Relaxed structures from a DFT study of interstitial H near the interface of SiO2 on the polar faces of 4H-SiC (model 3)

They can include metastable forms and reference structures, such as a clean host or a free molecule. Learned potentials proposed many of the starting structures, and made any amorphous part.

A periodic cell (C91H9O62Si119, net moment 1 μB), relaxed in r2SCAN:
281
Lattice="11.0972 0 0 -0.4268 11.089 0 -0.2774 0.1456 26.3739" pbc="T T T"
C 4.127 4.51 0.593
C 3.276 7.498 0.577
C 0.04 0.067 0.732
C 8.034 0.802 0.657
C 5.032 1.54 0.684
C 1.961 2.199 0.737
C 10.132 3.027 0.715
C 7.139 3.777 0.666
C 1.157 5.235 0.73
C 6.315 6.722 0.745
C 5.51 9.659 0.661
C 9.301 5.98 0.779
C 0.335 8.186 0.775
C 8.511 8.996 0.804
C 2.417 10.424 0.826
Si 3.718 2.766 1.222
Si 9.774 1.278 1.259
Si 6.74 2.041 1.296
Si 0.729 3.512 1.322
Si 8.852 4.256 1.309
Si 5.853 4.995 1.292
Si 2.869 5.753 1.252
Si 8.032 7.217 1.327
Si 5.015 7.954 1.286
Si 4.191 10.899 1.266
Si -0.102 6.47 1.354
Si 2.031 8.671 1.359
Si 10.23 9.459 1.389
Si 7.176 10.198 1.353
Si 1.627 0.559 1.604
C 9.732 1.291 3.186
C 6.73 2.035 3.186
C 3.724 2.776 3.153
C 0.75 3.514 3.217
C 8.858 4.25 3.204
C 5.862 4.994 3.182
C 2.888 5.744 3.165
C -0.094 6.473 3.238
C 8.021 7.229 3.214
C 5.013 7.954 3.183
C 2.041 8.68 3.246
C 7.168 10.178 3.224
C 4.172 10.903 3.182
C 10.178 9.438 3.266
C 1.617 0.559 3.393
Si 6.304 0.312 3.835
Si 8.442 2.523 3.825
Si 5.439 3.269 3.809
Si 2.462 4.016 3.819
Si 7.579 5.488 3.826
Si 4.586 6.228 3.819
Si 6.73 8.446 3.83
Si 3.746 9.184 3.842
Si 3.346 1.063 3.872
Si 0.314 1.808 3.893
Si 10.568 4.75 3.85
Si 1.614 6.957 3.859
Si 9.73 7.709 3.866
Si 0.767 9.902 3.925
Si 8.883 10.667 3.857
C 6.305 0.308 5.729
C 8.44 2.525 5.726
C 5.444 3.269 5.711
C 2.466 4.017 5.729
C 10.575 4.752 5.747
C 7.581 5.487 5.724
C 4.591 6.231 5.719
C 6.733 8.443 5.721
C 3.744 9.189 5.737
C 3.331 1.06 5.76
C 0.323 1.804 5.774
C 1.615 6.965 5.754
C 9.725 7.706 5.76
C 0.759 9.919 5.794
C 8.874 10.662 5.75
Si 6.726 2.035 6.343
Si 5.868 4.996 6.342
Si 5.028 7.955 6.344
Si 1.611 0.568 6.39
Si 9.717 1.298 6.374
Si 3.744 2.787 6.365
Si 0.761 3.529 6.382
Si 8.867 4.255 6.352
Si 2.892 5.739 6.375
Si -0.09 6.476 6.384
Si 8.013 7.212 6.358
Si 2.038 8.693 6.382
Si 10.147 9.428 6.4
Si 7.163 10.163 6.357
Si 4.175 10.908 6.371
C 6.723 2.03 8.228
C 3.733 2.787 8.25
C 8.874 4.258 8.235
C 5.863 4.996 8.232
C 8.018 7.212 8.244
C 5.033 7.959 8.223
C 7.167 10.155 8.245
C 1.603 0.568 8.282
C 9.721 1.292 8.251
C 0.767 3.529 8.274
C 2.892 5.755 8.283
C -0.083 6.482 8.28
C 2.028 8.707 8.26
C 10.149 9.429 8.293
C 4.166 10.906 8.255
Si 7.158 3.764 8.835
Si 10.991 0.066 8.924
Si 8.013 0.795 8.857
Si 5.005 1.548 8.873
Si 2.038 2.289 8.916
Si 10.149 3.012 8.876
Si 4.153 4.504 8.894
Si 1.191 5.25 8.925
Si 9.304 5.988 8.881
Si 6.31 6.723 8.858
Si 3.325 7.505 8.855
Si 0.336 8.206 8.935
Si 8.447 8.924 8.912
Si 5.457 9.678 8.871
Si 2.456 10.424 8.904
C 8.004 0.778 10.729
C 7.159 3.762 10.7
C 6.312 6.719 10.741
C 3.359 7.681 10.721
C 10.978 0.063 10.838
C 4.996 1.527 10.757
C 2.03 2.274 10.82
C 10.133 2.983 10.756
C 4.172 4.451 10.784
C 1.137 5.218 10.826
C 9.319 5.986 10.768
C 8.456 8.907 10.828
C 5.469 9.68 10.759
C 2.448 10.443 10.804
C 0.344 8.211 10.861
H 3.111 6.669 11.035
Si 6.719 2.025 11.284
Si 8.878 4.247 11.315
Si 5.874 4.989 11.317
Si 1.595 0.565 11.443
Si 9.66 1.289 11.426
Si 0.718 3.479 11.441
Si 8.022 7.16 11.435
Si 5.063 7.965 11.382
Si 7.165 10.153 11.384
Si 4.174 10.896 11.389
Si 3.745 2.748 11.498
Si -0.085 6.482 11.475
Si 2.038 8.755 11.486
Si 10.147 9.436 11.513
Si 2.73 5.098 11.76
C 6.714 1.994 13.094
C 8.899 4.253 13.138
C 5.849 4.978 13.132
C 1.599 0.579 13.333
C 9.601 1.29 13.35
C 0.682 3.495 13.333
C 5.02 7.876 13.255
C 7.136 10.108 13.259
C 4.187 10.873 13.277
C -0.07 6.48 13.39
C 8.019 7.108 13.365
C 2.079 8.711 13.425
C 3.801 2.752 13.493
C 10.148 9.454 13.478
C 2.856 5.644 13.563
Si 6.319 0.331 13.772
Si 6.735 8.352 13.845
Si 3.358 1 13.941
Si 0.218 1.772 13.865
Si 8.28 2.649 13.862
Si 5.647 3.287 13.906
Si 10.502 4.75 13.905
Si 7.53 5.26 13.891
Si 4.64 6.137 13.878
Si 9.706 7.679 14.021
Si 3.851 9.153 13.963
Si 8.77 10.655 14.001
Si 2.371 3.856 14.105
Si 1.631 6.993 14.057
Si 0.798 9.98 14.072
C 7.166 3.722 15.117
O 6.439 0.555 15.389
O 0.051 1.804 15.478
O 10.214 4.829 15.537
O 4.918 5.967 15.485
H 9.689 7.65 15.504
O 6.699 8.269 15.472
O 3.4 0.811 15.565
O 4.215 9.13 15.599
O 8.449 10.675 15.636
O 2.018 3.551 15.733
O 1.704 7.208 15.696
O 0.999 10.206 15.721
H 7.173 3.714 16.203
Si 5.542 8.752 16.5
Si 7.103 11.106 16.455
Si 2.378 0.124 16.611
Si 0.96 2.578 16.561
Si 10.511 4.852 17.125
Si 4.731 6.059 17.077
Si 1.852 6.733 17.238
O 6.287 9.96 17.286
O 1.65 1.373 17.374
O 7.907 1.205 17.464
O -0.063 3.372 17.532
O 0.626 5.788 17.545
O 3.189 5.874 17.451
O 5.217 7.545 17.527
O 5.52 4.873 17.814
O 2.729 10.494 17.818
O 9.324 5.494 18.028
O 1.823 7.825 18.429
Si 7.605 1.665 18.962
O 7.041 3.177 19.016
Si 5.728 4.098 19.215
O 10.507 7.64 19.431
Si 2.588 10.516 19.431
Si 9.628 6.26 19.452
O 4.469 3.164 19.625
O 6.537 0.674 19.69
Si 0.91 8.206 19.726
O 9.001 1.611 19.782
O 1.163 9.816 19.842
O 3.842 9.606 19.927
O 8.178 6.662 20.021
O 3.073 0.926 20.06
O 5.98 5.204 20.365
O 10.428 5.161 20.355
O 5.886 7.862 20.518
Si 3.852 2.17 20.76
Si 6.774 6.543 20.801
Si 4.785 8.925 21.049
O 1.356 7.612 21.177
Si 6.286 0.593 21.303
Si 9.056 1.693 21.389
O 5.032 1.537 21.674
O 2.925 3.04 21.752
O 9.41 3.191 21.839
Si 10.363 4.491 21.824
O 5.59 10.152 21.76
O 10.136 0.665 21.997
O 7.61 1.23 21.985
O 2.797 5.691 22.093
O 3.818 8.119 22.053
Si 2.47 7.268 22.301
O 0.699 4.13 22.449
O 7.112 6.386 22.381
Si 2.302 4.244 22.625
O 9.659 5.575 22.773
O 8.742 9.645 23.246
Si 8.271 6.003 23.431
Si 9.506 11.064 23.437
O 2.014 7.598 23.859
O -0.121 11.026 24.105
O 2.719 4.186 24.206
O 8.675 7.288 24.306
Si 8.061 8.75 24.412
O 9.036 0.844 24.455
O 7.796 4.911 24.496
O 6.454 8.625 24.511
O 5.294 4.156 24.596
O 7.14 2.438 24.652
O 4.081 6.417 24.747
O 3.962 9.122 24.674
O 5.966 11.111 24.651
Si 3.171 7.742 25.043
Si 3.926 4.834 25.099
Si 7.597 1.002 25.178
Si 6.769 3.889 25.188
Si 5.388 9.684 25.179
Si 0.826 0.404 25.551
O 1.366 1.979 25.69
O 8.543 9.453 25.778
O 1.75 10.56 25.774
H 4.762 1.671 25.959
H 9.889 3.198 25.99
H 0.826 5.375 26.005
H 6.056 6.865 26.023
H 9.061 6.139 26.064
H 0.058 8.342 26.051

A periodic cell (C91H9O62Si119, charge +1), relaxed in r2SCAN:
281
Lattice="11.0972 0 0 -0.4268 11.089 0 -0.2774 0.1456 26.3739" pbc="T T T"
C 4.123 4.494 0.591
C 3.274 7.483 0.579
C 0.038 0.051 0.734
C 8.031 0.786 0.658
C 5.029 1.522 0.684
C 1.959 2.181 0.736
C 10.127 3.01 0.713
C 7.133 3.762 0.663
C 1.153 5.219 0.729
C 6.31 6.707 0.746
C 5.508 9.644 0.664
C 9.295 5.964 0.78
C 0.332 8.172 0.776
C 8.508 8.982 0.808
C 2.416 10.408 0.828
Si 3.716 2.75 1.213
Si 2.866 5.738 1.245
Si 9.77 1.26 1.254
Si 6.737 2.025 1.291
Si 0.725 3.495 1.312
Si 8.845 4.239 1.302
Si 5.849 4.979 1.286
Si -0.106 6.455 1.346
Si 8.027 7.202 1.324
Si 5.011 7.94 1.284
Si 4.189 10.882 1.265
Si 2.028 8.656 1.356
Si 10.228 9.445 1.387
Si 7.172 10.183 1.354
Si 1.625 0.541 1.603
C 3.723 2.756 3.15
C 9.726 1.272 3.186
C 6.725 2.018 3.187
C 0.745 3.493 3.213
C 8.851 4.233 3.202
C 5.858 4.977 3.181
C 2.884 5.727 3.164
C -0.1 6.457 3.237
C 8.013 7.213 3.216
C 5.008 7.939 3.187
C 2.038 8.663 3.248
C 7.163 10.16 3.231
C 4.168 10.885 3.188
C 10.175 9.423 3.27
C 1.614 0.538 3.397
Si 6.3 0.295 3.835
Si 8.437 2.505 3.82
Si 5.436 3.252 3.802
Si 2.459 3.995 3.8
Si 10.561 4.731 3.833
Si 7.574 5.472 3.82
Si 4.585 6.213 3.809
Si 1.609 6.942 3.847
Si 6.721 8.429 3.834
Si 3.742 9.166 3.846
Si 3.344 1.044 3.869
Si 0.308 1.784 3.88
Si 9.721 7.695 3.856
Si 0.766 9.881 3.929
Si 8.877 10.648 3.857
C 6.3 0.29 5.735
C 8.435 2.507 5.727
C 5.442 3.253 5.711
C 2.462 3.993 5.715
C 10.568 4.733 5.737
C 7.576 5.472 5.726
C 4.592 6.214 5.715
C 1.609 6.947 5.749
C 6.719 8.424 5.736
C 3.739 9.169 5.75
C 3.329 1.041 5.763
C 0.317 1.772 5.768
C 9.712 7.695 5.755
C 0.76 9.894 5.809
C 8.867 10.642 5.756
Si 6.722 2.018 6.341
Si 0.752 3.493 6.329
Si 8.857 4.238 6.344
Si 5.865 4.979 6.34
Si 2.897 5.718 6.329
Si -0.108 6.468 6.341
Si 1.613 0.544 6.391
Si 9.707 1.277 6.371
Si 3.744 2.768 6.356
Si 8.003 7.196 6.36
Si 5.014 7.934 6.362
Si 2.042 8.666 6.399
Si 10.142 9.412 6.402
Si 7.154 10.145 6.363
Si 4.172 10.89 6.375
C 6.72 2.017 8.229
C 3.735 2.77 8.247
C 0.75 3.472 8.246
C 8.867 4.246 8.234
C 5.857 4.984 8.236
C 2.883 5.714 8.243
C 1.605 0.545 8.292
C 9.714 1.272 8.252
C -0.103 6.47 8.257
C 8.014 7.199 8.252
C 5.008 7.926 8.26
C 2.035 8.666 8.3
C 10.145 9.411 8.3
C 7.155 10.135 8.256
C 4.162 10.887 8.263
Si 1.157 5.195 8.641
Si 7.15 3.75 8.836
Si 10.989 0.052 8.929
Si 8.004 0.777 8.861
Si 5.007 1.531 8.872
Si 2.054 2.262 8.911
Si 10.125 2.992 8.867
Si 4.154 4.48 8.894
Si 9.288 5.973 8.886
Si 6.308 6.71 8.873
Si 3.311 7.44 8.924
Si 0.33 8.198 8.947
Si 8.441 8.914 8.923
Si 5.445 9.655 8.886
Si 2.46 10.398 8.918
H 1.536 5.947 10.136
C 8.005 0.777 10.735
C 10.155 3.007 10.746
C 7.164 3.76 10.702
C -0.113 0.071 10.841
C 4.996 1.539 10.758
C 2.05 2.295 10.818
C 4.144 4.495 10.798
C 9.32 5.992 10.778
C 6.318 6.719 10.754
C 8.454 8.911 10.839
C 5.443 9.654 10.774
C 2.455 10.408 10.814
C 3.3 7.427 10.851
C 0.334 8.213 10.878
C 1.193 5.301 10.964
Si 6.724 2.026 11.291
Si 8.879 4.254 11.321
Si 5.884 4.991 11.323
Si 1.606 0.56 11.445
Si 9.668 1.298 11.43
Si 0.744 3.496 11.404
Si 5.032 7.928 11.407
Si 7.155 10.147 11.396
Si 4.173 10.896 11.4
Si 3.767 2.779 11.481
Si -0.135 6.529 11.549
Si 8.018 7.171 11.453
Si 2.051 8.704 11.512
Si 10.143 9.45 11.528
Si 2.95 5.717 11.596
C 6.72 2.012 13.1
C 8.91 4.268 13.141
C 5.86 5 13.138
C 1.609 0.605 13.325
C 0.72 3.549 13.282
C 5.033 7.898 13.281
C 7.143 10.128 13.27
C 4.193 10.897 13.282
C 9.618 1.318 13.351
C -0.071 6.514 13.441
C 8.028 7.126 13.382
C 2.083 8.738 13.443
C 3.795 2.792 13.459
C 2.889 5.697 13.509
C 10.153 9.478 13.491
Si 6.325 0.349 13.784
Si 0.243 1.813 13.843
Si 3.363 1.034 13.931
Si 8.287 2.667 13.87
Si 5.655 3.312 13.906
Si 10.51 4.773 13.911
Si 7.542 5.278 13.901
Si 4.664 6.161 13.914
Si 6.743 8.375 13.866
Si 3.86 9.18 13.983
Si 8.778 10.684 14.011
Si 2.398 3.923 14.071
Si 1.655 7.025 14.082
Si 9.703 7.713 14.061
Si 0.805 10.011 14.082
C 7.172 3.739 15.122
O 6.444 0.575 15.397
O 0.089 1.893 15.451
O 10.204 4.821 15.534
O 4.916 5.961 15.512
H 9.673 7.694 15.543
O 6.705 8.28 15.489
O 3.42 0.853 15.551
O 4.228 9.164 15.611
O 8.456 10.708 15.641
O 2.045 3.642 15.69
O 1.777 7.239 15.708
O 1.008 10.259 15.722
H 7.178 3.733 16.207
Si 1.006 2.653 16.541
Si 5.55 8.772 16.519
Si 7.108 11.132 16.469
Si 2.4 0.172 16.61
Si 10.51 4.886 17.125
Si 4.732 6.067 17.109
O 1.695 1.448 17.346
Si 1.873 6.761 17.257
O 6.3 9.98 17.295
O 7.908 1.235 17.468
O -0.007 3.428 17.531
O 0.6 5.866 17.497
O 3.19 5.873 17.483
O 5.207 7.564 17.535
O 5.536 4.889 17.836
O 2.726 10.529 17.819
O 9.32 5.506 18.032
O 1.84 7.844 18.451
Si 7.61 1.679 18.976
O 7.053 3.193 19.036
Si 5.737 4.109 19.238
O 10.508 7.651 19.429
Si 2.587 10.532 19.437
Si 9.623 6.275 19.46
O 4.475 3.174 19.63
O 6.539 0.685 19.692
Si 0.907 8.224 19.738
O 9.009 1.609 19.786
O 1.159 9.834 19.842
O 3.84 9.617 19.923
O 8.173 6.676 20.025
O 3.073 0.941 20.063
O 5.982 5.214 20.388
O 10.423 5.171 20.355
O 5.878 7.87 20.518
Si 3.856 2.181 20.765
Si 6.772 6.559 20.812
Si 4.779 8.935 21.05
O 1.345 7.628 21.188
Si 6.287 0.6 21.307
Si 9.062 1.691 21.394
O 5.036 1.547 21.678
O 2.927 3.05 21.755
O 9.414 3.19 21.839
Si 10.36 4.494 21.822
O 5.585 10.16 21.762
O 10.139 0.658 22.001
O 7.615 1.229 21.989
O 2.793 5.7 22.091
O 3.809 8.132 22.054
Si 2.465 7.275 22.303
O 0.696 4.137 22.446
O 7.114 6.412 22.392
Si 2.298 4.253 22.622
O 9.653 5.573 22.774
O 8.74 9.633 23.249
Si 8.269 6.005 23.437
Si 9.506 11.051 23.436
O 2.011 7.592 23.866
O -0.121 11.004 24.106
O 2.708 4.189 24.206
O 8.681 7.279 24.326
Si 8.063 8.739 24.416
O 9.04 0.828 24.462
O 7.784 4.908 24.495
O 6.456 8.612 24.519
O 5.286 4.135 24.596
O 7.146 2.427 24.654
O 3.961 9.113 24.68
O 5.964 11.101 24.655
O 4.085 6.409 24.752
Si 3.171 7.732 25.042
Si 3.922 4.824 25.094
Si 7.598 0.988 25.175
Si 6.765 3.876 25.181
Si 5.389 9.672 25.178
Si 0.826 0.386 25.548
O 1.365 1.961 25.691
O 8.54 9.446 25.785
O 1.75 10.543 25.779
H 4.76 1.649 25.958
H 9.881 3.179 25.987
H 0.823 5.359 26.003
H 6.05 6.853 26.025
H 9.053 6.126 26.065
H 0.055 8.329 26.051

A periodic cell (C91H9O62Si119, charge +1), relaxed in r2SCAN:
281
Lattice="11.0972 0 0 -0.4268 11.089 0 -0.2774 0.1456 26.3739" pbc="T T T"
C 4.123 4.498 0.595
C 3.272 7.487 0.582
C 0.037 0.054 0.739
C 8.031 0.789 0.661
C 5.028 1.527 0.689
C 1.958 2.185 0.743
C 10.128 3.014 0.718
C 7.135 3.766 0.667
C 1.153 5.223 0.735
C 5.507 9.647 0.667
C 9.296 5.969 0.784
C 6.311 6.711 0.751
C 0.332 8.174 0.783
C 8.508 8.984 0.811
C 2.414 10.411 0.834
Si 3.715 2.754 1.22
Si 9.77 1.264 1.259
Si 6.737 2.029 1.294
Si 0.725 3.499 1.322
Si 8.847 4.244 1.307
Si 5.849 4.982 1.29
Si 2.865 5.741 1.251
Si 8.028 7.206 1.33
Si 5.01 7.943 1.287
Si 4.188 10.885 1.269
Si -0.105 6.457 1.355
Si 2.028 8.658 1.363
Si 10.228 9.448 1.393
Si 7.172 10.186 1.356
Si 1.623 0.544 1.609
C 9.729 1.277 3.191
C 6.726 2.022 3.189
C 3.722 2.762 3.157
C 0.746 3.499 3.221
C 8.854 4.237 3.207
C 5.858 4.981 3.186
C 2.884 5.731 3.171
C -0.097 6.46 3.244
C 8.016 7.217 3.221
C 5.009 7.941 3.191
C 7.165 10.164 3.233
C 4.168 10.888 3.191
C 2.039 8.665 3.256
C 10.178 9.426 3.277
C 1.613 0.542 3.403
Si 6.301 0.299 3.835
Si 8.438 2.509 3.823
Si 5.436 3.256 3.805
Si 2.458 4.002 3.814
Si 10.564 4.736 3.847
Si 7.576 5.475 3.823
Si 4.583 6.215 3.818
Si 6.723 8.433 3.835
Si 3.742 9.169 3.849
Si 3.343 1.048 3.872
Si 0.31 1.793 3.893
Si 1.61 6.944 3.86
Si 9.726 7.696 3.865
Si 0.769 9.884 3.936
Si 8.88 10.653 3.859
C 6.301 0.294 5.735
C 8.437 2.511 5.729
C 5.442 3.256 5.713
C 2.462 4 5.729
C 10.572 4.739 5.748
C 7.578 5.475 5.727
C 4.587 6.216 5.725
C 6.722 8.428 5.738
C 3.329 1.045 5.765
C 0.321 1.786 5.778
C 1.612 6.949 5.763
C 9.72 7.695 5.763
C 3.741 9.172 5.755
C 0.765 9.897 5.82
C 8.871 10.647 5.757
Si 6.724 2.022 6.339
Si 8.863 4.242 6.346
Si 5.867 4.982 6.336
Si 1.611 0.553 6.395
Si 9.713 1.284 6.373
Si 3.742 2.772 6.357
Si 0.756 3.512 6.373
Si 2.888 5.72 6.363
Si -0.098 6.463 6.377
Si 8.01 7.199 6.355
Si 5.016 7.936 6.356
Si 2.046 8.665 6.406
Si 10.143 9.414 6.403
Si 7.159 10.15 6.357
Si 4.172 10.896 6.371
C 6.72 2.019 8.229
C 3.732 2.77 8.246
C 8.87 4.247 8.235
C 5.863 4.984 8.232
C 8.017 7.203 8.246
C 1.605 0.552 8.295
C 9.716 1.279 8.254
C 0.759 3.51 8.269
C 2.884 5.722 8.277
C -0.092 6.474 8.276
C 5.017 7.933 8.266
C 2.046 8.664 8.325
C 10.147 9.419 8.3
C 7.16 10.142 8.251
C 4.161 10.894 8.261
Si 7.156 3.751 8.831
Si 10.987 0.058 8.927
Si 8.009 0.786 8.856
Si 5.004 1.539 8.866
Si 2.038 2.282 8.914
Si 10.142 3.001 8.869
Si 4.156 4.48 8.878
Si 1.168 5.233 8.9
Si 9.297 5.977 8.876
Si 6.32 6.706 8.852
Si 3.329 7.426 8.888
Si 0.322 8.192 8.944
Si 8.444 8.917 8.914
Si 5.451 9.671 8.865
Si 2.458 10.408 8.915
C 7.999 0.779 10.733
C 7.15 3.76 10.698
C 6.323 6.713 10.736
C 10.976 0.068 10.844
C 4.989 1.539 10.754
C 2.036 2.293 10.828
C 10.134 2.991 10.753
C 4.138 4.487 10.777
C 1.138 5.23 10.804
C 9.311 5.983 10.766
C 8.446 8.91 10.835
C 5.448 9.685 10.755
C 2.446 10.421 10.812
C 3.259 7.448 10.876
C 0.313 8.212 10.868
Si 6.716 2.027 11.288
Si 8.869 4.247 11.314
Si 5.869 4.984 11.315
Si 1.593 0.571 11.447
Si 9.66 1.296 11.432
Si 0.715 3.501 11.418
Si 8.034 7.163 11.444
Si 5.149 7.985 11.373
Si 7.166 10.159 11.394
Si 4.161 10.908 11.399
Si 3.753 2.769 11.474
Si 2.809 5.592 11.476
Si -0.105 6.481 11.475
Si 1.984 8.752 11.505
Si 10.133 9.447 11.524
H 3.609 7.269 11.921
C 6.71 2.003 13.097
C 8.897 4.258 13.135
C 5.854 4.99 13.128
C 5.028 7.891 13.247
C 1.598 0.595 13.33
C 0.699 3.521 13.298
C 7.134 10.117 13.267
C 4.185 10.893 13.277
C 9.605 1.304 13.359
C 2.856 5.675 13.424
C -0.071 6.49 13.392
C 8.024 7.115 13.37
C 2.071 8.73 13.428
C 3.786 2.786 13.453
C 10.147 9.466 13.488
Si 6.318 0.343 13.783
Si 3.352 1.03 13.93
Si 0.229 1.799 13.857
Si 8.277 2.659 13.869
Si 5.643 3.303 13.902
Si 10.501 4.76 13.9
Si 7.534 5.268 13.894
Si 4.635 6.132 13.872
Si 6.746 8.361 13.858
Si 1.637 7 14.044
Si 9.71 7.69 14.031
Si 3.849 9.179 13.967
Si 8.771 10.669 14.013
Si 2.377 3.907 14.056
Si 0.796 10.005 14.085
C 7.156 3.734 15.117
O 6.439 0.562 15.396
O 3.419 0.846 15.548
O 0.081 1.872 15.467
O 10.185 4.821 15.523
O 4.834 5.952 15.478
H 9.694 7.654 15.513
O 6.686 8.247 15.477
O 4.218 9.145 15.59
O 8.445 10.677 15.642
O 2.041 3.638 15.683
O 1.792 7.204 15.67
O 1.011 10.249 15.724
H 7.162 3.726 16.203
Si 1.003 2.651 16.54
Si 5.533 8.748 16.507
Si 7.099 11.109 16.468
Si 2.399 0.171 16.612
Si 10.494 4.887 17.113
Si 4.697 6.042 17.085
Si 1.86 6.758 17.233
O 1.701 1.45 17.348
O 6.284 9.954 17.284
O 7.907 1.207 17.469
O -0.005 3.438 17.525
O 0.571 5.887 17.471
O 3.162 5.854 17.488
O 5.185 7.535 17.512
O 5.511 4.861 17.794
O 2.733 10.53 17.815
O 9.309 5.498 18.031
O 1.831 7.853 18.416
Si 7.606 1.672 18.97
O 7.044 3.185 19.006
Si 5.728 4.102 19.209
O 10.513 7.646 19.421
Si 2.591 10.53 19.434
Si 9.625 6.271 19.456
O 4.471 3.17 19.622
O 6.535 0.683 19.692
Si 0.913 8.22 19.72
O 9.004 1.613 19.784
O 1.163 9.83 19.832
O 3.843 9.612 19.919
O 8.18 6.68 20.027
O 3.074 0.938 20.062
O 5.979 5.222 20.341
O 10.428 5.167 20.348
O 5.884 7.873 20.514
Si 3.853 2.181 20.762
Si 6.772 6.554 20.8
Si 4.783 8.935 21.049
O 1.363 7.621 21.166
Si 6.285 0.603 21.308
Si 9.061 1.693 21.393
O 5.034 1.55 21.676
O 2.924 3.051 21.749
O 9.417 3.191 21.835
Si 10.362 4.496 21.818
O 5.585 10.162 21.761
O 10.135 0.658 22.001
O 7.612 1.235 21.987
O 2.8 5.698 22.091
O 3.817 8.13 22.053
Si 2.471 7.274 22.297
O 0.698 4.143 22.446
O 7.101 6.383 22.38
Si 2.3 4.253 22.622
O 9.649 5.579 22.761
O 8.739 9.636 23.251
Si 8.262 5.998 23.428
Si 9.504 11.055 23.439
O 2.012 7.596 23.857
O -0.123 11.013 24.109
O 2.713 4.187 24.205
O 8.667 7.277 24.312
Si 8.059 8.74 24.416
O 9.036 0.832 24.462
O 7.793 4.901 24.491
O 6.452 8.616 24.519
O 5.29 4.147 24.599
O 7.137 2.428 24.658
O 3.957 9.117 24.682
O 5.962 11.103 24.658
O 4.08 6.412 24.754
Si 3.166 7.736 25.042
Si 3.922 4.827 25.097
Si 7.595 0.991 25.179
Si 6.766 3.88 25.184
Si 5.386 9.675 25.182
Si 0.824 0.39 25.554
O 1.365 1.965 25.698
O 8.543 9.44 25.786
O 1.747 10.545 25.784
H 4.758 1.655 25.963
H 9.885 3.184 25.993
H 0.823 5.362 26.009
H 6.052 6.857 26.029
H 9.053 6.131 26.068
H 0.054 8.331 26.059
